First-principles data

Calculations on AlBiKO$_{6}$Ta in P4mm with PBE yield a V/N of 12.3 Å3/atom.
Calculations on a neutral Si vacancy (next to 2 Ge and 2 Si) in SnGeSi4 in Imm2 (30-atom cell, from the pure elements) with PBE yield a defect formation energy of 2.87 eV.
With AM05, we obtain for Cu$_{5}$Ni$_{2}$(100) surface in C2/m (11.9 Å film) a workfunction of 4.37 eV.
With LDA, we obtain for Al$_{2}$Ru(110) surface in Fm$\bar{3}$m (6.1 Å film) a density of electronic states g(E) within roughly 0.2 eV on either side of the Fermi level of 0.447 states/eV per atom.
Calculations on Cd$_{3}$Mg$_{2}$O$_{6}$Zn in Cm with LDA yield a density of 5.621 g/cm3, a mean nearest-neighbour (NN) spacing of 2.002 Å, a cell parameter a of 17.69 Å, a lattice parameter b of 3.353 Å, a c of 5.451 Å and an angle β between the conventional lattice vectors a and c of 90.25 deg.
Calculations on chalcopyrite MgN$_{2}$Si(110) surface in I$\bar{4}$2d (9.8 Å film) with PET-MAD-S 1.6 (machine-learned potential) yield a specific surface energy of 2.20 J m-2.
Calculations on Fe$_{2}$MnNi$_{3}$(110) surface in Pmmm (6.1 Å film) with PBEsol yield a net magnetic moment μ of 1.79 μ_B/atom.
With PBEsol, we obtain for GeO$_{4}$Zr(010) surface in Cmmm (10.0 Å film) a calculated E$_{g}$ (direct) of 0.657 eV.
With SevenNet-l3i5 (machine-learned potential), we obtain for CdMgO$_{6}$Sn$_{2}$ in R3 a G$_{VRH}$ of 54.87 GPa, a Young's modulus (Voigt–Reuss–Hill average) of 144.6 GPa, a C11 of 250.4 GPa, a C12 of 121.2 GPa, a C13 of 75.26 GPa and a C33 of 176.4 GPa.
With MACE-MPA-0 (machine-learned potential), we obtain for PaSb$_{2}$(100) surface in P4/nmm (10.7 Å film) a specific surface energy of 0.99 J m-2.
As measured, bulk HfO2 (phase not stated) has a smallest direct gap of 5.9 eV. Calculations on tetragonal HfO$_{2}$(100) surface (7.1 Å film) with HSE06@PBE yield a calculated E$_{g}$ (direct) of 5.492 eV.
Calculations on WMoTe4 in C2/m with rev-vdW-DF2 yield a V/N of 25.4 Å3/atom.
Calculations on GeNi$_{4}$O$_{8}$Si in F$\bar{4}$3m with r²SCAN (remark: doubtful: it includes the strain energy of another functional's geometry) yield an enthalpy of mixing ΔH$_{mix}$ from the Fd$\bar{3}$m end members Ni$_{2}$GeO$_{4}$ and Ni$_{2}$SiO$_{4}$ of 3.153 meV/atom.
With PBE, we obtain for 2H-AlP(10$\bar{1}$0) surface (10.1 Å film) an E$_{vac}$ − E$_{VBM}$ of 5.70 eV.
With PBEsol, we obtain for the (100) surface of tetragonal SrTiO3 in I4/mcm (8.2 Å film) a mean nearest-neighbour (NN) spacing of 1.992 Å, a film thickness measured between the outermost atomic centers of 7.507 Å and a min. internuclear distance of 1.755 Å.
Experimentally, PbS (Fm-3m) has a work function of 4.8 eV. Calculations on the (110) surface plane of galena (PbS) (10.4 Å film) with PBE (remark: doubtful) yield a workfunction of 4.06 eV.
With rigid-ion Morse (force field), we obtain for Ba$_{3}$O$_{6}$Sc$_{2}$ in I4/mmm a V/N of 16.9 Å3/atom.
Calculations on corundum-type In$_{2}$O$_{3}$(0001) surface in R$\bar{3}$c (9.8 Å film) with r2SCAN+rVV10 (remark: doubtful: it includes the strain energy of another functional's geometry) yield a specific surface energy of 1.48 J m-2.
Calculations on Zr substituting for Ti in TiWCN in P3m1 (11.1% Zr) with LDA (remark: doubtful) yield a cell spin magnetic moment of 0.011 μ_B.
When Al0.5In0.5N (alloy, wurtzite, P63mc) is measured, the optical gap is 2.56 eV (film, sputtered on sapphire, degenerate n-type 10^20-10^21 cm-3, Burstein-Moss shifted). Calculations on AlInN$_{2}$(11$\bar{2}$0) surface in R$\bar{3}$m (9.2 Å film) with optB88-vdW yield a calculated bandgap of 0.00 eV.
Calculations on AgCdLi$_{2}$(110) surface in F$\bar{4}$3m (6.9 Å film) with PBE yield a workfunction of 3.66 eV.
Calculations on a neutral As vacancy in Ga2NAs in P-4m2 (32-atom cell, from the pure elements) with PBEsol+D3(BJ) (remark: doubtful: it includes the strain energy of another functional's geometry) yield a defect formation energy of -0.19 eV.
With HSE06, we obtain for AsGaInP in I2$_{1}$2$_{1}$2$_{1}$ (remark: doubtful: it includes the strain energy of another functional's geometry) an enthalpy of mixing ΔH$_{mix}$ from the P$\bar{4}$m2 end members InGaAs$_{2}$ and InGaP$_{2}$ of 3.249 meV/atom.
With PBE+D3(BJ), we obtain for arsenic on the tellurium site (AsTe) in Pt$_{2}$S$_{2}$SeTe in Pm (1 in 4) a density of electronic states g(E) within roughly 0.4 eV on either side of the Fermi level of 0.254 states/eV per atom.
Calculations on the (10-10) surface of Sn3SSe2 in P-3m1 (10.8 Å film) with PBE (remark: doubtful: it includes the strain energy of another functional's geometry) yield a specific surface energy of 0.23 J m-2.
Experiment gives GaAs0.75Sb0.25 (alloy, F-43m) a band gap of 1.08 eV (film, 300 K, photoemission). With HSE03, we obtain for As$_{3}$Ga$_{4}$Sb in Pmm2 a calculated bandgap of 0.75 eV.
Calculations on a neutral N vacancy (site 1 of 2) in beta-Si3N4 in P63/m (42-atom cell, Si-rich) with MACE-MPA-0 (machine-learned potential) yield a defect formation energy of 2.50 eV.
Calculations on a neutral sulfur-on-tellurium antisite defect (STe) (site 2 of 3) in S$_{3}$Sb$_{4}$Te$_{3}$ in Cm (30-atom cell, from the pure elements) with LDA (remark: doubtful: it includes the strain energy of another functional's geometry) yield a defect formation energy of -0.27 eV.
Calculations on InGaAlAs3 in Cm with PBEsol yield a formation energy from the elements of -0.31 eV atom⁻¹.
Calculations on Au$_{2}$CaO$_{4}$ in I4$_{1}$/a with WC (remark: doubtful: it includes the strain energy of another functional's geometry) yield a formation energy from the elements of -1.15 eV atom⁻¹.
Calculations on NiAs-type BiNi(10$\bar{1}$0) surface (10.9 Å film) with PBE yield a workfunction of 4.12 eV.
Calculations on a free-standing 2D crystal of CdCl$_{4}$Mg in C2/m (2 layers) with LDA yield a calculated E$_{g}$ (direct) of 3.821 eV.